Crystal & Space group & Case & Method & Remark & Calculated E$_{gap}$ [eV] \\
\hline
TiSi3C4 & P-4m2 & - & r2SCAN & - & 1.34 \\
F & Fmmm & at 3 GPa & HSE06+D3 & doubtful: two programs disagree under rVV10 & 5.52 \\
In2Al2PAs3 & Fmm2 & - & DD-RSH-CAM & - & 1.72 \\
Cu2Co2PtNi & P4/mmm & +1% biaxial strain in the (001) plane & PBEsol+DMFT & - & 0.00 \\
AgP$_2$ & P2$_1$/c & (100)-plane biaxial strain: +2% & GW (G0W0@r²SCAN) & - & 1.22 \\
TiSiC$_2$ & R3m & under an applied pressure of 1.5 GPa & r²SCANh & - & 2.11 \\
In4GaP2Sb3 & R3m & - & PBE0-1/3 & - & 1.05 \\
AcHgO$_6$I & P312 & (0001)-plane biaxial strain: -1.5% & DD-PBE0+SOC & - & 4.01 \\
Ga$_2$Al$_3$N$_3$P$_2$ & R3m & - & optPBE-vdW & - & 0.00 \\
SrLaCuIn & F$\bar{4}$3m & fixed SrLaAuIn cell & r2SCAN & - & 0.00 \\
ScGa$_2$N$_3$ & Immm & fixed ScIn$_2$N$_3$ cell & HSE06 & - & 1.14 \\
Zr3TiSe2Te6 & P2/m & +2% biaxial strain in the (001) plane, other dimensions held & HSE06+D3(BJ) & - & 0.00 \\